First-principles data

Calculations on the gas-phase dissociative electron attachment e⁻ + Si(vinyl)F → Si(vinyl)⁻ + F with r²SCAN-D4//ωB97X-D3(BJ) (remark: not checked against measurements) yield a reaction threshold energy from thermochemistry at 0 K of 4.83 eV.

Calculations on gas-phase dissociative attachment (e + Se(CF₃) → CF₃ + Se⁻) with B2GP-PLYP-D3(BJ)//ωB97X-D3(BJ) (remark: not checked against measurements) yield a reaction threshold energy from thermochemistry at 0 K of 0.59 eV.

With B2GP-PLYP-D3(BJ)//ωB97X-D3(BJ), we obtain for the gas-phase dissociative electron attachment e⁻ + Ti(tBu)Cl3 → Ti(tBu)Cl2 + Cl⁻ (remark: not checked against measurements) a reaction threshold energy from thermochemistry at 0 K of 0.99 eV.

Calculations on the polar dissociation of an isolated SiFClBrI molecule to SiClBrI⁺ and F⁻ by electron impact with CCSD(T)//ωB97X-D3(BJ) (remark: not checked against measurements) yield a reaction threshold energy from thermochemistry at 0 K of 10.58 eV.

Calculations on the gas-phase dissociative ionization e⁻ + WMe6 → WMe5 + CH3⁺ + 2 e⁻ with ωB97M-V//ωB97X-D3(BJ) (remark: not checked against measurements) yield a reaction threshold energy from thermochemistry at 0 K of 11.24 eV.

With PBE0-D3(BJ)//ωB97X-D3(BJ), we obtain for the gas-phase dissociative electron attachment e⁻ + GeEt2Cl2 → GeEtCl2⁻ + C2H5 (remark: not checked against measurements) a reaction threshold energy from thermochemistry at 0 K of 0.36 eV.

With PBE0-D3(BJ)//ωB97X-D3(BJ), we obtain for electron-impact cracking of HCO gas to CO⁺ + H + 2e⁻ (remark: not checked against measurements) a reaction threshold energy from thermochemistry at 0 K of 14.84 eV.

With r²SCAN-D4//ωB97X-D3(BJ), we obtain for electron-impact cracking of InF₂Cl gas to InFCl⁺ + F + 2e⁻ (remark: not checked against measurements) a reaction threshold energy from thermochemistry at 0 K of 12.98 eV.

Calculations on the gas-phase dissociative ionization e⁻ + SnCl3Br → SnCl3 + Br⁺ + 2 e⁻ with PBE0-D3(BJ)//ωB97X-D3(BJ) (remark: not checked against measurements) yield a reaction threshold energy from thermochemistry at 0 K of 14.73 eV.

With B2GP-PLYP-D3(BJ)//ωB97X-D3(BJ), we obtain for the gas-phase reaction e + Ga(OAc)₂ → Ga(OAc) + OAc⁺ + 2e with rearrangement of the cation (remark: not checked against measurements) a reaction threshold energy from thermochemistry at 0 K of 9.96 eV.

With B2GP-PLYP-D3(BJ)//ωB97X-D3(BJ), we obtain for the gas-phase dissociative ionization e⁻ + AsH(NMe2) → AsH + NMe2⁺ + 2 e⁻ (remark: not checked against measurements; a ground state's spin is unsure; the ion is taken intact, though it has a lower isomer) a reaction threshold energy from thermochemistry at 0 K of 11.19 eV.

With CCSD(T)//ωB97X-D3(BJ), we obtain for the gas-phase dissociative electron attachment e⁻ + SiMe3(O2CH) → SiMe2(O2CH)⁻ (rearranged) + CH3 (remark: not checked against measurements) a reaction threshold energy from thermochemistry at 0 K of 2.45 eV.

Calculations on the polar dissociation of an isolated RuCl₂(OH) molecule to RuCl(OH)⁺ and Cl⁻ by electron impact with CCSD(T)//ωB97X-D3(BJ) (remark: not checked against measurements; a ground state's spin is unsure) yield a reaction threshold energy from thermochemistry at 0 K of 8.29 eV.

With PBE0-D3(BJ)//ωB97X-D3(BJ), we obtain for the EI fragmentation SeCl(SH) + e⁻ → [SH]⁺ + SeCl + 2e⁻ (gas phase) (remark: not checked against measurements) a reaction threshold energy from thermochemistry at 0 K of 12.79 eV.

With B2GP-PLYP-D3(BJ)//ωB97X-D3(BJ), we obtain for the dissociation of an isolated MoSF molecule into MoS and F⁻ upon capture of a free electron (remark: not checked against measurements) a reaction threshold energy from thermochemistry at 0 K of 2.38 eV.

With ωB97M-V//ωB97X-D3(BJ), we obtain for the gas-phase dissociative ionization e⁻ + OF → O + F⁺ + 2 e⁻ (remark: not checked against measurements) a reaction threshold energy from thermochemistry at 0 K of 19.72 eV.

Calculations on the WBr₃⁻ + Cl dissociation channel of electron attachment to an isolated WClBr₃ molecule with ωB97M-V//ωB97X-D3(BJ) (remark: not checked against measurements) yield a reaction threshold energy from thermochemistry at 0 K of 1.73 eV.

With CCSD(T)//ωB97X-D3(BJ), we obtain for the gas-phase ion-pair formation e⁻ + BH(NHMe)2 → B(NHMe)2⁺ + H⁻ + e⁻ (remark: not checked against measurements) a reaction threshold energy from thermochemistry at 0 K of 9.23 eV.

Calculations on the gas-phase dissociative ionization e⁻ + GaCl3(SMe2) → GaCl3 + Me2S⁺ + 2 e⁻ with ωB97M-V//ωB97X-D3(BJ) (remark: not checked against measurements) yield a reaction threshold energy from thermochemistry at 0 K of 9.71 eV.

With PBE0-D3(BJ)//ωB97X-D3(BJ), we obtain for electron-induced dipolar dissociation (DD) of an isolated In(AsH₃) molecule into [AsH₃]⁺ and In⁻ (remark: not checked against measurements; an atom's spin-orbit lowering may be too small) a reaction threshold energy from thermochemistry at 0 K of 9.43 eV.

With PBE0-D3(BJ)//ωB97X-D3(BJ), we obtain for the gas-phase dissociative electron attachment e⁻ + 2-C4F6 → CF3CC⁻ + CF3 (parent molecule: hexafluoro-2-butyne) (remark: not checked against measurements) a reaction threshold energy from thermochemistry at 0 K of 1.33 eV.

Calculations on the TeO₂⁻ + Br dissociation channel of electron attachment to an isolated TeO₂Br molecule with PBE0-D3(BJ)//ωB97X-D3(BJ) (remark: not checked against measurements) yield a reaction threshold energy from thermochemistry at 0 K of -1.32 eV.

With r²SCAN-D4//ωB97X-D3(BJ), we obtain for the ionizing collision of an electron with a free CClBrI₂ molecule producing CClBrI + I⁺ + 2e a reaction threshold energy from thermochemistry at 0 K of 11.78 eV.

With CCSD(T)//ωB97X-D3(BJ), we obtain for the gas-phase dissociative ionization e⁻ + SiF(OMe) → SiF + OCH3⁺ (rearranged) + 2 e⁻ (remark: not checked against measurements) a reaction threshold energy from thermochemistry at 0 K of 12.17 eV.

With CCSD(T)//ωB97X-D3(BJ), we obtain for the gas-phase dissociative ionization e⁻ + Y(OMe) → Y⁺ + OCH3 + 2 e⁻ (remark: not checked against measurements; a ground state's spin is unsure) a reaction threshold energy from thermochemistry at 0 K of 11.43 eV.

With CCSD(T)//ωB97X-D3(BJ), we obtain for the gas-phase dissociative ionization e⁻ + WMe → W + CH3⁺ + 2 e⁻ (remark: not checked against measurements; a ground state's spin is unsure) a reaction threshold energy from thermochemistry at 0 K of 12.40 eV.

With ωB97M-V//ωB97X-D3(BJ), we obtain for the gas-phase dissociative ionization e⁻ + HfCpH2 → HfCpH⁺ + H + 2 e⁻ (remark: not checked against measurements) a reaction threshold energy from thermochemistry at 0 K of 9.34 eV.

With CCSD(T)//ωB97X-D3(BJ), we obtain for the ionizing collision of an electron with a free CH₂FCH₂ molecule producing CH₂FCH + H⁺ + 2e (parent molecule: 2-fluoroethyl radical) (remark: not checked against measurements; a ground state's spin is unsure) a reaction threshold energy from thermochemistry at 0 K of 18.23 eV.

With PBE0-D3(BJ)//ωB97X-D3(BJ), we obtain for the gas-phase ion-pair formation e⁻ + SiHFBrI → SiHFBr⁺ + I⁻ + e⁻ (remark: not checked against measurements) a reaction threshold energy from thermochemistry at 0 K of 8.23 eV.

With r²SCAN-D4//ωB97X-D3(BJ), we obtain for the gas-phase dissociative electron attachment e⁻ + OPh → Ph⁻ + O (parent molecule: phenoxyl radical) (remark: not checked against measurements) a reaction threshold energy from thermochemistry at 0 K of 4.61 eV.

Calculations on the gas-phase dissociative electron attachment e⁻ + CF3CH2CH3 → CF3CH2CH2⁻ + H (parent molecule: 1,1,1-trifluoropropane) with ωB97M-V//ωB97X-D3(BJ) (remark: not checked against measurements) yield a reaction threshold energy from thermochemistry at 0 K of 3.76 eV.

Calculations on the gas-phase dissociative ionization e⁻ + SiO(OH)2 → Si(OH)2⁺ + O + 2 e⁻ with CCSD(T)//ωB97X-D3(BJ) (remark: not checked against measurements) yield a reaction threshold energy from thermochemistry at 0 K of 14.86 eV.